Calculated properties

[r²SCAN+U] HgNiO2 (space group #166): energy of formation = -0.8 eV per atom
[r2SCAN meta-GGA] TiNbZnSn (space group #47): mean Bader charge (Ti) = 1.06 e, mean Bader charge (Nb) = 0.27 e, mean Bader charge (Zn) = -0.50 e, mean Bader charge (Sn) = -0.82 e